According to HSE06, rhombohedral ZnS (R3m) (+4.5% biaxial strain parallel to (0001), zero out-of-plane strain) has a lowest zone-center optical phonon frequency (negative if imaginary) of 59.42 cm-1. At the rev-vdW-DF2 level, trigonal Mg2Al2S3Te2 (P-3m1) shows a lowest zone-center optical phonon frequency (negative if imaginary) of 31.90 cm-1.